Computed values

With MS2, we obtain for Ti$_2$Te (I4/mmm) a density of states N(E) averaged over approximately E$_F$ ± 0.2 eV of 0.709 states/eV per atom and an average Fermi velocity of 4.085 10⁵ m/s.
With r2SCAN meta-GGA, we obtain for alpha-Ti (P63/mmc) (+3% shear strain between [11-20] and [1-100]) a density of states N(E) averaged over approximately E$_F$ ± 0.2 eV of 0.968 states/eV per atom, an average Fermi velocity of 3.049 10⁵ m/s, an E$_{strain}$ of 2.717 meV/atom and a shear component of the stress tensor of 1.559 GPa.
With MS-PBEl, we obtain for Heusler FeCo$_2$Ge (ε_[110] = -1.2%, uniaxial) a density of states N(E) averaged over approximately E$_F$ ± 0.2 eV of 0.308 states/eV per atom, an average Fermi velocity of 5.347 10⁵ m/s, a spin polarization ratio near the Fermi energy of 3.18 %, a largest atomic spin magnetic moment of 3.046 μB, an E$_{strain}$ of 1.245 meV/atom and a stress along the uniaxial loading direction (positive for tension) of -3.120 GPa.
Calculations on MoPAs (C2/m) with OFR2 yield a density of states N(E) averaged over approximately E$_F$ ± 0.2 eV of 0.256 states/eV per atom.